First-principles data

Calculations on YZr5N6 (010) (space group No. 12) (film thickness 4.9 Å) with LDA (remark: doubtful) yield a work function of 3.55 eV.

With SevenNet-0 (machine-learned potential), we obtain for W2MoCrN4 (space group No. 187) (remark: without LO-TO splitting) a top optical phonon of 683 cm-1.